First-principles data

* ZrAsBr, sheet: HSE06 hybrid DFT (remark: doubtful) ionization energy 6.71 eV
* B2PN, sheet: DFT (PBEsol) ionization energy 4.87 eV
* GeSe, sheet, +0.8% uniaxial strain in its plane, at right angles to a shortest lattice vector: HSE06@PBE (remark: doubtful) ionization energy 6.50 eV
* gallium mononitride, two-dimensional crystal: DFT (PBE) ionization energy 5.30 eV
* Sn₃Se₅S, two-dimensional crystal, under an in-plane biaxial strain of +1%: HSE06@PBE (remark: doubtful) ionization energy 6.56 eV
* BiLiBr₄, two-dimensional crystal, under an in-plane biaxial strain of -0.5%: DFT-LDA ionization energy 7.41 eV
* tungsten(IV) telluride, two-dimensional crystal, uniaxial ΔL/L0 = +0.8% along the in-plane direction orthogonal to a shortest lattice vector: DFT (PBEsol) ionization energy 4.77 eV
* MoWSe₄, two-dimensional crystal, under an in-plane biaxial strain of +1%: revTPSS ionization energy 5.37 eV